Simulation summary

## Sn5S4Se [I4/m]
r2SCAN meta-GGA results
cell volume per atom: 25 Å3/atom

## Co2Ru4NbTa [Pmm2]
DFT (PBEsol) results
cell volume per atom: 13 Å3/atom

## Ga2Cu4AgLiS8 [Amm2]
CHGNet 0.3.0 (machine-learned potential) results
cell volume per atom: 19 Å3/atom

## VLiSe2 [R3m], +0.75% biaxial strain parallel to (0001)
PET-OMAD-S (machine-learned potential) results
cell volume per atom: 17 Å3/atom